First-principles data

r2SCAN+rVV10 gives AgPt2Se4 in P2/m an E_form of -0.3 eV/atom.
HSEsol gives ordered AlSb0.5P0.5 in I-42d an E_form of -0.5 eV/atom.
r2SCAN+U gives SrNi2(AsO4)2 in R-3 an E_form of -1.8 eV/atom.
HSE06 predicts that PbBi2O6 in P42/mnm has an E_form of -0.8 eV/atom.